We ran PBEsol on SrAu3Ga (I4mm) (remark: doubtful) and found that its c-axis lattice parameter is 10.62 Å.